Task: estimate the PBE result for monoclinic Ta$_5$TiC$_2$N$_4$ [Cm].
Answer: ΔH$_f$ -0.9 eV/atom

Q: What does PBE0 give for monoclinic HfTiSi$_2$O$_8$ [P2]?
A: The theoretical bandgap energy is 5.0 eV.